With DFT-r2SCAN, we obtain for Bi replacing N (Bi_N) in NTa in No. 187 a partial charge on bismuth from Bader analysis of -0.71 e, an atomic magnetic moment of bismuth of 0 μB, a defect relaxation volume of 24.2 Å3, a shortest Bi-Ta interatomic distance of 2.47 angstrom and a shortest Bi-N interatomic distance of 2.98 angstrom.

Calculations on the removal of one surface atom as SiBr(g) on 4H-SiC(11-20) with 3.7 HBr nm⁻² adsorbed on the initially clean surface (1.07 nm² cell) with RPBE//r2SCAN+rVV10 (remark: not checked against measurements; an upper bound) yield an energy cost of removal at the easiest site found, with any ligands abstracted from the surface of 6.01 eV.

Calculations on Ir replacing Ti (Ir_Ti) in Si2Ti in No. 70 (rich limits set by the pure elements or spontaneous vacancies, ignoring other compounds) with PBEsol on r2SCAN geometries (remark: not checked against measurements) yield an Ir impurity formation energy in the Ti-rich limit, referenced to bulk Ir of 0.70 eV and an Ir impurity formation energy in the Si-rich limit, referenced to bulk Ir of -1.31 eV.

Calculations on an In atom (bonded to 3 O at 2.30 to 2.34 Å; 2.8 Å from the defect's centre; 0.1 Å into the amorphous InGaZnO4 from the interface) at an O vacancy (charge 0; 1.9 Å into the amorphous HfO2 from the interface) in a stack of amorphous HfO2 film on amorphous InGaZnO4 with DFT-HSE06 (remark: one small model of the interface; includes a wider rearrangement of the stack; atoms move off their sites; the carrier is trapped on other atoms nearby) yield a ground-state intrinsic atomic orbital charge q_IAO of In of 0.48 e.

With PBEsol on HSE06 geometries, we obtain for a substitutional S impurity (S_Si) in diamond cubic Si in No. 227 (charge +1, spin 1/2, about Td symmetry, nucleus: Si with 4 Si at 2.34 to 2.37 Å, 2.34 Å from the atom with the most spin, mean of 12 alike) a local spin population from Voronoi analysis of 0.009 electrons.

With DFT-PBEsol, we obtain for S substituted at Sc sites of the Al3Sc(111)/wurtzite AlN(000-1) coincidence interface, N-terminated on the AlN side (one solute atom per 1.16 nm², matched at 4:13 surface cells, rotated by 13.9°, AlN strained by 3.2% and 3.2%) (remark: the same calculation in r2SCAN missed its lab check; an idealized interface, with no sites tried inside the AlN; the conductor would break within itself first; the fracture surfaces are metastable; includes a transfer of charge that parted faces wouldn't have) a Rice-Wang embrittlement energy per solute atom, signed negative for embrittlers and positive for cohesion enhancers, solute ending up on the AlN fracture surface of -0.67 eV.

Calculations on the gas-phase oxidative addition Pt(acac)2 + N2H4 → Pt(acac)2(NH2)2 (acac: acetylacetonate) with ωB97X-D3(BJ) yield a d(N–N) of the cleaved bond in the product of 2.91 angstrom, a product Mayer bond order (MBO) for the broken N–N bond of 0.00, a r_Pt–N (new bond, product geometry) of 1.98 angstrom, a Pt–N Mayer bond order in the product (new bond) of 1.00 and a Hirshfeld charge of the platinum atom in the product of 0.69 e.

With HSE06 ΔSCF, we obtain for a Zn atom (bonded to 3 O at 1.90 to 2.11 Å and 1 N at 1.96 Å; bonded to the added N; 1.3 Å into the amorphous InGaZnO4 from the interface) at an O vacancy with added N (charge +1; 2.2 Å into the amorphous InGaZnO4 from the interface) in a stack of a-SiO2/a-InGaZnO4 stack (model 2) (remark: atoms' shifts narrowly missed their lab check; one small model of the interface; includes a wider rearrangement of the stack; atoms move off their sites) a XPS binding-energy shift of Zn 2p from the same atom's defect-free value of 0.15 eV.

Calculations on the gas-phase oxidative addition IrCp + NH3 → IrH(NH2)Cp with ωB97X-D3(BJ) yield a first reactant's Hirshfeld charge on iridium of 0.05 e, a bond distance d(N–H) (reactant 2, reacting bond) of 1.01 angstrom, a N–H Mayer bond order in the second reactant (reacting bond) of 1.00 and a q_Hirshfeld(N) in reactant 2 of -0.33 e.

With PBEsol ΔSCF on r2SCAN geometries, we obtain for a Mo atom (bonded to 1 F at 2.14 Å and 9 Mo at 2.64 to 3.15 Å; bonded to the added F; in the electrode's outer plane) at interstitial F (1.7 Å into the amorphous SiO2 from the electrode's outer plane) in a stack of amorphous SiO2 between Mo(110) electrodes with 1.8 more O per nm² (remark: atoms' shifts narrowly missed their lab check; one small model of the interface; the stack has a lower, rebuilt form) a Mo 3d5/2 XPS peak position in binding energy (EF = 0, calibrated to one measured peak) of 228.11 eV, a Mo 3d BE shift vs. the mean BE inside the defect-free electrode of -0.02 eV, an initial-state Mo 3d CLS vs. the mean electrode-interior line without the defect of 0.15 eV and a final-state contribution to the Mo 3d core-level shift relative to the mean line inside the electrode without the defect of -0.17 eV.

Calculations on the reaction Si-O + CH3OH → Si-OCH3 + H-O of one molecule with one Si-O bond in amorphous silicon oxycarbide with 9% C and no H (modelled as Si42C10O64) (at one 1.68 Å bond picked for a low product, with the attacked Si bonded to 3 O and 1 C, and the leaving O to 2 Si at an angle of 125° to the bond, at the transition state) with r2SCAN+rVV10 (remark: the glass is a bond-switching model) yield a net charge on the attacked Si by Bader partitioning of 3.08 e, a partial charge (Bader) on the leaving O of -1.54 e, an atoms-in-molecules (AIM) net charge of the molecule's oxygen of -1.30 e and a Bader effective charge of the H atom that undergoes transfer of 0.66 e.

Calculations on an interstitial N2 molecule in amorphous In-Ga-Zn oxide (In:Ga:Zn = 2:1:2) (at a site beside a void where it rests at charge 0 as an N2 molecule, with N bonded to no metal, and N bonded to no metal, Fermi level at the conduction band minimum, against N2 gas) with DFT-r2SCAN (remark: a learned potential made the glass; not checked against measurements; without dispersion; one site in one model; includes a lasting rearrangement of the glass) yield a ΔEf (charge 0) of 1.27 eV.

With DFT-PBEsol, we obtain for a 2D PbSnSeTe sheet with the SnS prototype structure, Sn and Se on the upper face and Pb and Te on the lower face (in a form with the polar displacement turned along the zigzag axis, on the polar form's lattice) (remark: not checked against measurements) an E_tot w.r.t. the polar form of 21.64 meV per 4-atom cell.

With HISS, we obtain for an O vacancy with extra NH, near the a-HfO2/a-InGa3Zn2O8 interface (0.7 Å into the amorphous InGa3Zn2O8 from interface 1) (remark: one site in one model; a metastable level in HSE06; the glass itself may hold the carrier; the passivant doesn't stay bonded at the defect; includes a wider rearrangement of the stack; the same calculation in HSE06 missed its lab check) an Et − Ev (+5/+4), a-InGa3Zn2O8 of 3.75 eV.

With r2SCAN ΔSCF on r2SCAN+rVV10 geometries, we obtain for an F atom (in F5Mo; bonded to Mo, and to Hf of the surface) of reacted MoF6 (split into F5MoO (with O from the slab, on Hf) and F (on Hf)) on hydroxylated m-HfO2(001) at a bridging OH coverage of 7.6 nm⁻² (coverage 0.95 per nm²) (remark: its lab check passed, but had no case like this; other products may be lower) a F 1s binding energy (referenced to the vacuum level of the adsorbate-free surface, calibrated to one measured line) of 689.93 eV.

Calculations on the Al-terminated NiAl(100) slab with Pt substituted at one Al site 5.7 Å below the surface with RPBE on rescaled rev-vdW-DF2 geometries (remark: the same calculation in rev-vdW-DF2 missed its lab check on pure metals; the clean slab may be magnetic) yield a formation energy of substitutional Pt on the Al site (referenced to the elemental solids) of 0.64 eV.

With LAK on r2SCAN geometries, we obtain for an O atom (bonded to 3 In and 1 Zn; 3.96 Å from the defect) at interstitial H (charge -1; as a hydroxyl; nearest metals Zn at 2.4 Å, Zn at 2.5 Å, In at 2.7 Å, In at 2.8 Å and In at 3.0 Å) in amorphous In-Zn-O with In:Zn = 2:1 (remark: such values missed their lab check; a learned potential made the glass; metals trap two of the electrons, and in HSE06 such forms are almost never as stable as charge +1; includes a lasting rearrangement of the glass; the sign means little, as η is near 1) a ¹⁷O QCC (C_Q) of -3.26 MHz.

With HSE06 on r2SCAN geometries, we obtain for a Ga atom (bonded to 4 O; 2.76 Å from the defect) at interstitial H (charge -1; as a hydroxyl; nearest metals Zn at 2.3 Å, Zn at 2.7 Å, Zn at 2.7 Å, Ga at 2.8 Å and In at 2.8 Å) in amorphous In-Ga-Zn oxide (In:Ga:Zn = 1:1:4) (remark: such values missed their lab check; a learned potential made the glass; metals trap two of the electrons, and in HSE06 such forms are almost never as stable as charge +1; includes a lasting rearrangement of the glass; the sign means little, as η is near 1) a ⁷¹Ga quadrupolar coupling constant C_Q of -6.1 MHz.

Calculations on one Kr atom in amorphous InGaZnO4 (at one cell's lowest site, centred 2.27 Å from the nearest atom of the undisturbed glass, closest contact Kr to Zn 2.65 Å) with r2SCAN+rVV10 (remark: not checked against measurements; a learned potential made the glass; bonds of the glass change) yield an energy of solution from the gas phase (negative if energetically favourable) of 1.68 eV and a zero-point energy (ZPE) contribution to the energy of solution of 0.03 eV.

With DFT-PBEsol, we obtain for the band of the rock of CH3 bonded to In and Mo (the higher in wavenumber of 2 such; one mode per cell) at the reacting site after the step InMe3 → InMe2* + Me* on clean Mo(110) (1.1 nm² cell) (remark: not checked against measurements; the product may have lower forms) an IIR per cell (E ⊥ surface) of 0.0 km/mol.

With DFT-r2SCAN, we obtain for an O atom (bonded to 1 Ga and 2 Zn; 3.38 Å from the defect) at an O vacancy (charge 0; the missing O was bonded to 1 Ga and 3 Zn; nearest metals Zn at 1.4 Å, Ga at 1.7 Å, Zn at 1.9 Å, Zn at 2.4 Å and Zn at 3.4 Å) in amorphous Ga-Zn-O with Ga:Zn = 1:2 (remark: not checked against measurements; a learned potential made the glass; with the core hole its sign may differ) an initial-state contribution to the O 1s binding energy shift from the average over O atoms in the defect-free film of -0.05 eV and a ΔEB(O 1s, initial state) with respect to the same site in the defect-free cell of 0.03 eV.

Calculations on the dissociation of [Cd(C4H5O6)(H2O)6]⁺ into [Cd(C4H4O6)(H2O)5], H2O and H⁺ in water (ligand, in any protonation state: L-tartrate) with PBE0-D3(BJ)/SMD//B3LYP-D4 with 12 explicit outer waters (remark: the same calculation in ωB97M-V/SMD missed its lab check; the method's mean absolute error on like measurements is 2.2 log units) yield a dissociation constant (pKa, 25 °C) of 0.9.

With B3LYP-D4/C-PCM with no outer waters, we obtain for [WCl2(OH)2(H2O)2](aq) (octahedral, triplet) a largest harmonic wavenumber of 3788 1/cm.

Calculations on Pd diffusion via vacancies in AlIr in No. 221 (on Ir's site, paired with a vacancy of Ir) with PBEsol on r2SCAN geometries (remark: the same calculation in r2SCAN missed its lab check; an upper bound) yield an activation energy for diffusion with a frozen-in vacancy concentration of 4.71 eV.

With r2SCAN with a full core hole, we obtain for an O atom (neighbours In at 2.08 Å (which has 6 O), In at 2.11 Å (6 O), In at 2.16 Å (5 O)) in amorphous In-Zn-O with In:Zn = 1:1 (defect-free, quenched sample 7, 1 eV broadening, energy scale calibrated to ZnO's measured peak) (remark: such values missed their lab check; a learned potential made the glass) a X-ray absorption peak energy Ep (O K edge, 5th of 5 peaks) of 545.2 eV.

With rev-vdW-DF2, we obtain for an ordered monolayer of the carboxylic acid C3H6O2 (R-COOH → RCOO* + ½ H2, R = ethyl) on clean Ir(111) (4.49 molecules per nm², 2 per cell) (remark: not checked against measurements) a φ (uncoated substrate) of 5.79 eV.

With transition-state theory on PBEsol with r2SCAN+rVV10's prefactor, we obtain for a single Si adatom on bare InAs(110) (remark: the same calculation in r2SCAN+rVV10 missed its lab check on barriers; the adatom is metastable, as it's lower once it enters or rearranges the surface) a rate constant k_hop(25 °C) per path, second easiest direction of 0.00075 s⁻¹, a rate constant k_hop(100 °C) per path, second easiest direction of 1.4 s⁻¹, a rate constant k_hop(250 °C) per path, second easiest direction of 7500 s⁻¹ and a rate constant k_hop(400 °C) per path, second easiest direction of 890000 s⁻¹.

With DFT-r2SCAN, we obtain for an In atom (neighbours O at 2.08, 2.09, 2.11, 2.19 and 2.26 Å; nearest metal In at 3.16 Å; 2.41 Å from the defect) at interstitial H (charge +1; as a hydroxyl; nearest metals In at 2.4 Å, In at 2.4 Å, In at 2.8 Å, In at 2.9 Å and In at 2.9 Å) in amorphous In-Ga-O with In:Ga = 3:1 (remark: such values missed their lab check, which had only other elements; a learned potential made the glass) a ¹¹⁵In NQCC (C_Q) of -217 MHz and an EFG asymmetry parameter η of 0.48.

Calculations on Nb replacing Li (Nb_Li) in LiNbO3-type LiO3Ta with r2SCAN with HSE06 band edges (remark: less sure for a partly filled d or f shell; an unsure finite-size correction; the host's gap is unsure) yield an E(+4/+3) - E_VBM of 3.86 eV and an E_CBM - E(+4/+3) of 1.58 eV.

Calculations on interstitial Mn (Mn_i) in zinc-blende AlSb with DFT-HSE06 (remark: a lower state may be missing; this method missed its lab check on levels) yield a zero-phonon energy for electron capture at a centre of charge +2 of 0.94 eV, an E_rel (e⁻ capture at q = +2) of 0.36 eV, a free-to-bound emission peak (radiative electron capture, initial q = +2) of 0.58 eV and an emission bandwidth at 300 K for electron capture by a center of charge +2 of 0.33 eV.

With ωB97M-V/SMD//B3LYP-D4, we obtain for aqueous-phase scission of the tin–oxygen bond in Sn(OH)-OSnOH (a molecular model for SnO) by HF (3 further explicit waters, etchant at 1 mol/L, a path on which the metal first binds the new group) (remark: this method missed its lab check; rough, as its top isn't a saddle; the metal has fewer neighbors than in many solids, so may react far more easily than its film; the metal may hold too few waters; ωB97M-V's barriers on metals are below measured ones; forms with a further bridge, which can be much lower, were left out) a gas-phase electronic contribution to the activation free energy at 25 °C of 59.9 kJ mol⁻¹, a continuum solvation component of the Gibbs free energy barrier at 25 °C of -22.4 kJ mol⁻¹, a vibrational zero-point term in the activation Gibbs energy at T = 25 °C of -6.7 kJ mol⁻¹, a thermal enthalpy contribution to ΔG‡ at 25 °C of -0.5 kJ mol⁻¹ and a −TΔS‡ at 25 °C of 2.1 kJ mol⁻¹.

With rev-vdW-DF2, we obtain for RhCl(CO)2 adsorbed on Rh(111) precovered with 5.0 C2H5 per nm² (1.01 nm² cell) (remark: the layer rearranges into a higher form than its reference, and a lower one may exist) a net charge of the adsorbed species by Bader analysis of -0.55 e, a work function shift upon adsorption of 0.45 eV and a highest harmonic vibrational frequency of the adsorbate of 1968 1/cm.